Q: What does r²SCAN+rVV10 give for the reaction PH2C(CH3)3(g) → PHC(CH3)3* + H* (dissociative adsorption) at the two atoms of one dimer (bare Si and bare Si) on otherwise H-covered Si(001)-2×1 (2.36 nm² cell) (remark: not checked against measurements)?
A: The E_ads before reaction (negative = bound) is -1.64 eV and the reaction energy relative to the separated reactants is -2.63 eV.

Task: estimate the HSE06-D3(BJ)//r²SCAN+rVV10 result for the etch step (*Ge)2GeF2 + HF(g) → (*Ge)GeF3 + *GeH (HF breaking the Ge-Ge back bond; once the site has reacted with 1 HF) on Si₀.₅Ge₀.₅(100) (2×1) reconstruction with one H on each atom of the dimers (1.22 nm² supercell) (remark: not checked against measurements; one random arrangement of the alloy).
Answer: E_ads before reaction (negative = bound) -0.40 eV and reaction energy from the separated reactants to the product 0.05 eV

Q: What does rev-vdW-DF2//r²SCAN+rVV10 give for the etch step (*O)3Si(OH) + HCl(g) → (*O)3SiCl + H2O(g) (HCl replacing OH) on amorphous SiO₂ with an OH coverage of 4.1 nm⁻² (1.45 nm² cell, Si site starting with 1.60, 1.63, 1.64 and 1.64 Å bonds to O) (remark: not checked against measurements; one patch of a glass that a learned potential made; one site of one small amorphous model; the surface is metastable, as it has a lower form)?
A: The E_ads before reaction (negative = bound) is -0.33 eV, the energy of the separated products relative to the separated reactants is 0.22 eV, the lowest reaction energy found among the sites, separated reactants to separated products is 0.17 eV, the energy of reaction from the isolated reactants to the adsorbed products, without desorption is 0.14 eV and the energy of the desorbed gaseous product relative to its adsorbed state is 0.08 eV.

Task: estimate the HSE06-D3(BJ)//r²SCAN+rVV10 with a ωB97M-V cluster correction result for the etch step (*N)2(*NH)Si(CH3) + HF(g) → (*N)2SiF(CH3)···*NH2 (HF adding across the Si-N back bond (to *NH)) on NH₂/NH-terminated β-Si₃N₄(0001) (6.0 NH₂/nm², 6.0 NH/nm²) (cell area 1.50 nm²) (remark: not checked against measurements).
Answer: adsorption energy E_ads before reaction (negative = exothermic) -0.73 eV and reaction energy from separated reactants to product 0.57 eV

Task: estimate the r²SCAN+rVV10 result for the etch step CH3F(g) → CH3 (on 1 Al and 2 Ni) + F (on 1 Al) (CH3F breaking its C-F bond) on bare NiAl(110) (0.92 nm² cell) (remark: not checked against measurements).
Answer: E_ads before reaction (negative = bound) -0.31 eV and reaction energy from the separated reactants to the product -1.73 eV

Q: What does HSE06-D3(BJ)//r²SCAN+rVV10 give for the reaction Si-H* + MoO2Cl2 → Si-MoO2Cl* + HCl (ligand exchange on a hydrogen-ended surface) on 4H-SiC(0001), with one H on each top Si atom (0.98 nm² supercell) (remark: not checked against measurements; on the hexagonally stacked one of this polytype's two terraces)?
A: The E_ads before reaction (negative = bound) is -0.44 eV and the overall reaction energy at the best site found, separated reactants to separated products is 0.84 eV.

Q: What does r²SCAN+rVV10 give for the ligand transfer F* + NbCl5 → Cl* + NbFCl4, which hands Cl to a top Hf atom (originally bonded to 5 F and 3 O) on fluorinated monoclinic HfO2(-111), with 18.3 F per nm² (1.31 nm² cell) (remark: not checked against measurements; the starting site has a lower form; the surface is metastable, as it has a lower form)?
A: The E_ads before reaction (negative = bound) is -0.84 eV, the energy of reaction from the isolated reactants to the adsorbed products, without desorption is -0.89 eV and the ΔE (separated reactants → separated products, most stable surface structure found) is 0.18 eV.

Q: What does r²SCAN+rVV10 give for the reaction GaH(g) + NH2* → NH(GaH2)* (insertion in a surface bond) at a surface Al atom on H-passivated AlN(0001), except at the reaction site (H adatoms at 0.75 per surface atom, one of them on an adjacent Al, 1.00 nm² cell) (remark: not checked against measurements; the surface rearranged as it relaxed)?
A: The E_ads before reaction (negative = bound) is -2.82 eV and the reaction energy relative to the separated reactants is -2.29 eV.